DFT results

| Compound | Case | Theory | Remark | Result |
|---|---|---|---|---|
| bare W(110) | reaction Ta(NtBu)(NMe2)3 → Ta(NtBu)(NMe2)2* + NMe2* (Ta(NtBu)(NMe2)3 = (tert-butylimido)tris(dimethylamido)tantalum) at a full inhibitor layer of (dimethylamino)trimethylsilane (bound by SiMe3(NMe2) → SiC5H14N* + ½ H2; 2.0 per nm²), less one molecule per cell,, 1.48 nm² cell, gas at 10 Pa | transition-state theory on rev-vdW-DF2//r2SCAN+rVV10 | not checked against measurements; the product can fall back, so it assumes a further step that takes 1 s; with estimated vibrations | log10 of the net rate per site in s⁻¹ at 150 °C, ignoring competing reactions 0.0; log10 of the net rate per site in s⁻¹ at 250 °C, ignoring competing reactions -3.0; log10 of the net rate per site in s⁻¹ at 350 °C, ignoring competing reactions -5.6 |
| clean Mo(110) | surface Mo atom (bonded to 10 Mo, and to C of the adsorbate; level with the adsorbate-free surface's top heavy atom; one of 3 alike) beside the adsorbed product of the step NMe2* → NMe* + CH3* (earlier: NMe2 is adsorbed alone), coverage 0.89 per nm² | PBEsol ΔSCF on r2SCAN+rVV10 geometries | its lab check passed, but had no case like this; the product may have lower forms | Mo 3d5/2 BE (vs. EF, one-point calibration to experiment) 227.74 eV; Mo 3d5/2 core-level shift with respect to the substrate line -0.16 eV |
| defect complex of C_O and F near the interface of amorphous Al2O3 on amorphous InGaZnO4 | 2.8 Å into the amorphous InGaZnO4 from interface 1 | r2SCAN meta-GGA | one site in one model; includes a wider rearrangement of the stack; an unsure charge correction; not checked against measurements | E_bind (> 0 if bound) relative to interstitial F 6.3 Å into amorphous InGaZnO4, EF at VBM (a-InGaZnO4) 1.15 eV; binding energy (positive if bound) relative to interstitial F 6.3 Å into the amorphous InGaZnO4, Fermi level at mid-gap of amorphous InGaZnO4 1.42 eV; F binding energy relative to interstitial F 6.3 Å into a-InGaZnO4, positive if bound, EF at the CBM of a-InGaZnO4 1.42 eV |
| Langmuir-Hinshelwood step hfac* + NH3* → Hhfac* + NH2* on Ru(0001) | Hhfac: hexafluoroacetylacetone (enol), hfac: hexafluoroacetylacetonate | optB88-vdW//rev-vdW-DF2 | the same calculation in rev-vdW-DF2 missed its lab check; a lower minimum lies just before the saddle | ΔE‡ from the separately adsorbed reactants 0.84 eV |